DFT results

compound, system, theory, remark, result
the reaction cyclo[C(CF3)CHC(CF3)OSiHO]* → SiHOC(CF3)(CHC(CF3)(O))* on Cu(111), -, harmonic transition-state theory on rev-vdW-DF2, this method missed its lab check on barriers, log10 of the forward rate constant in s⁻¹ (200 °C) 2.6; log10 of the forward rate constant in s⁻¹ (300 °C) 4.4; log10 of the forward rate constant in s⁻¹ (400 °C) 5.7; log10 of the backward rate constant in s⁻¹ (300 °C) 12.3
pyridine adsorbed on amorphous HfO2 with 6.7 F per nm², molecularly adsorbed at 0.84 per nm², r²SCAN+rVV10, "one small patch, and a learned potential made the glass; the surface is metastable, as it has a lower form", net Bader charge on the adsorbate 0.07 e; vacuum level shift on adsorption -0.68 eV
amorphous SiO2 with 4.1 OH/nm², "reaction OH* + PhSH → SPh* + H2O (PhSH = benzenethiol), surface cell area 1.45 nm²", HSE06-D3(BJ)//r²SCAN+rVV10, r2SCAN+rVV10 missed its lab check on barriers; one patch of a glass that a learned potential made; the slab has a lower form, activation barrier (from the adsorbed state) 1.87 eV; transition-state energy (relative to the separated reactants) 0.76 eV
amorphous Si3N4 with 4.3 F and 4.3 NH per nm², "etch step (*N)2SiF2 + HF(g) → (*N)SiF3 + *NH (HF breaking the Si-N back bond; once the site has reacted with 1 HF), at the Si that starts bonded to F at 1.58, F at 1.58, N at 1.72 and N at 1.74 Å, whose 1.72 Å bond breaks, 1.16 nm² cell", transition-state theory on rev-vdW-DF2//r²SCAN+rVV10, "r2SCAN+rVV10 missed its lab check on barriers; its edge-sharing tetrahedra may be unusually reactive; one patch of a glass that a learned potential made; one site of one small amorphous model; the surface is metastable, as it has a lower form", "log10 of the rate of crossing the barrier in s⁻¹ (from the gas at 1 Torr, per free site, 25 °C) -7.7; log10 of the rate of crossing the barrier in s⁻¹ (from the gas at 1 Torr, per free site, 250 °C) -3.4; log10 of the rate of crossing the barrier in s⁻¹ (from the gas at 1 Torr, per free site, 600 °C) -0.9; log10 of the rate constant of crossing the barrier in s⁻¹ (from the adsorbed state, 25 °C) -4.3; log10 of the rate constant of crossing the barrier in s⁻¹ (from the adsorbed state, 250 °C) 2.7; log10 of the rate constant of crossing the barrier in s⁻¹ (from the adsorbed state, 600 °C) 6.4"